Simulation summary

At the rev-vdW-DF2 level, solid Sn(C8H4F13S)4 (C8H4F13S has SMILES FC(F)(F)C(F)(F)C(F)(F)C(F)(F)C(F)(F)C(F)(F)CC[S-]) (molecular crystal, space group C2/c, 2 formula units per primitive cell) shows a mean Sn-S bond length of 2.433 Å, a shortest intermolecular F-H contact of 2.36 Å, a shortest intermolecular S-S contact of 3.57 Å, a shortest intermolecular F-F contact of 2.71 Å and a shortest intermolecular Sn-S contact of 4.17 Å. According to rev-vdW-DF2, solid Sn(C8H14NS2)2(Me)2 (C8H14NS2 has SMILES CN(C(=S)[S-])C1CCCCC1) (molecular crystal, space group Pnma, 4 formula units per primitive cell) has a mean Sn-S bond length of 2.581 Å, a mean Sn-C bond length of 2.157 Å, a shortest intermolecular H-H contact of 2.05 Å, a shortest intermolecular C-H contact of 2.66 Å and a shortest intermolecular N-H contact of 2.59 Å.